Crystal & Symmetry & Case & Theory & Remark & Result \\
\hline
SrVNO$_2$ & Ima2 & fixed SrNbNO$_2$ cell & DD-RSH-CAM+SOC & - & calculated minimum vertical band gap 3.578 eV \\
Ca$_3$Pd$_2$ intermetallic & Immm & - & MS0 & - & formation energy -0.54 eV/atom \\
TiIrCoGe & I-4m2 & +2% uniaxial strain along [001] & PBEsol & - & E$_{strain}$ 4.107 meV/atom; σ$_{uniaxial}$ (tensile > 0) 5.089 GPa \\
Cu2CdSiSe4 & I-42m & - & HSE06 & - & cell volume per atom 22.7 Å^3/atom \\
zirconium titanium tin antimonide Zr$_2$Ti$_2$SnSb & I4mm & - & r²SCAN & - & formation energy -0.62 eV/atom \\
strontium silver selenide SrAg$_2$Se$_2$ & R$\bar{3}$m & - & r²SCAN & - & cell volume per atom 24.1 Å^3/atom \\
titanium palladium boride TiPdB & P$\bar{3}$m1 & - & mBEEF & - & formation energy -0.75 eV/atom \\
CsMg$_4$PAs$_2$ & P4/mmm & P = 1.5 GPa & PBEsol & without LO-TO splitting & highest Γ-point phonon frequency 325 1/cm \\
LuOH & R$\bar{3}$m & - & r²SCAN & - & density 9.113 g cm⁻³; mean distance to the closest neighbouring atom 2.190 Å; a 3.669 Å; length of lattice vector c 18.00 Å; average Lu-site bond length (8 nearest neighbors) 2.255 Å \\
beryllium zinc mercury sulfide Be$_2$ZnHgS$_4$ & P$\bar{4}$2m & -1% biaxial strain parallel to (001) & PET-OMAD-S (machine-learned potential) & - & lowest optical phonon frequency at Γ (imaginary shown as negative) 68.13 1/cm \\
LuGeTe3 & P-31m & - & rev-vdW-DF2 & - & hole eff. mass (directional harmonic avg.) 0.244 mₑ; G$_H$ 14.39 GPa; Hill-averaged Young's modulus 36.13 GPa; C$_{11}$ 63.04 GPa; C$_{12}$ 20.98 GPa \\
silver fluoride AgF & P6$_3$/mmc & +2.4% biaxial strain parallel to (0001) & MS-B86bl & - & E$_{strain}$ 0.976 meV/atom; ⟨σ$_∥$⟩ (tension positive) 0.653 GPa \\